Computed values

tetragonal YMnFeGe₂ in I4̄m2, #119, -0.75% (001) biaxial strain by PBEsol -> E_strained − E_unstrained 1.162 meV atom⁻¹, avg. in-plane stress (+ = tension) -1.395 GPa
monoclinic CuZr in Cm, #8, -4.5% [001] uniaxial strain by MEAM (force field) -> E_strained − E_unstrained 18.33 meV atom⁻¹, σ_uniaxial (tensile > 0) -7.701 GPa
HfZrPt12In2 in I4/mmm, +4.5% biaxial strain in the (110) plane, other dimensions held by PET-MAD-S 1.6 (machine-learned potential) -> E_strained − E_unstrained 70.94 meV atom⁻¹, avg. in-plane stress (+ = tension) 14.44 GPa
cubic Ba₂MgUO₆ in Fm3̄m, #225, +2% (111) biaxial strain by r2SCAN -> E_strained − E_unstrained 8.277 meV atom⁻¹, avg. in-plane stress (+ = tension) 4.374 GPa
rhombohedral ordered GeS₀.₂₅Te₀.₇₅ in R3m, #160, +0.5% (0001) biaxial strain by PBEsol -> E_strained − E_unstrained 0.215 meV atom⁻¹, avg. in-plane stress (+ = tension) 0.346 GPa
hexagonal BaRh₂Sn in P6₃/mmc, #194, (101̄0) plane strained biaxially by -3%, remaining dimensions unchanged by r2SCAN -> E_strained − E_unstrained 20.26 meV atom⁻¹, avg. in-plane stress (+ = tension) -3.672 GPa
orthorhombic Cs₂SeS₂ in Cmc2₁, #36, -3% [001] uniaxial strain by SevenNet-0 (machine-learned potential) -> E_strained − E_unstrained 1.076 meV atom⁻¹, σ_uniaxial (tensile > 0) -0.299 GPa
SrPdIn3Ga in Cm, -1.5% uniaxial strain along [010], other dimensions held by PET-OMAD-S (machine-learned potential) -> E_strained − E_unstrained 1.493 meV atom⁻¹, σ_uniaxial (tensile > 0) -1.420 GPa
tetragonal Pt₅CuP in P4/mmm, #123, -0.75% (001) biaxial strain by PET-MAD-S 1.6 (machine-learned potential) -> E_strained − E_unstrained 1.777 meV atom⁻¹, avg. in-plane stress (+ = tension) -2.595 GPa
rhombohedral Bi in R-3m, -1.5% uniaxial strain along [11-20] by PET-OMat-S (machine-learned potential) -> E_strained − E_unstrained 1.043 meV atom⁻¹, σ_uniaxial (tensile > 0) -0.605 GPa
tetragonal TiAu₄ in I4/m, #87, +0.5% [100] uniaxial strain by PET-OMAD-S (machine-learned potential) -> E_strained − E_unstrained 0.103 meV atom⁻¹, σ_uniaxial (tensile > 0) 0.416 GPa
monoclinic In₃Ga₄P₆As in Cm, #8, -0.75% (100) biaxial strain by PET-MAD-S 1.6 (machine-learned potential) -> E_strained − E_unstrained 1.090 meV atom⁻¹, avg. in-plane stress (+ = tension) -1.045 GPa